Calculated properties

compound & case & theory & remark & Eth (thermochemical, 0 K) [eV] \\
\hline
gas-phase dissociative ionization e⁻ + Mg(OEt) → Mg + OEt⁺ (rearranged) + 2 e⁻ & - & r2SCAN-D4//ωB97X-D3(BJ) & not checked against measurements & 8.99 \\
reaction C6F14(g) + e⁻ → CF3CFCF2CF2CF2CF3⁻(g) + F(g) & parent molecule: perfluorohexane & r2SCAN-D4//ωB97X-D3(BJ) & not checked against measurements & 2.13 \\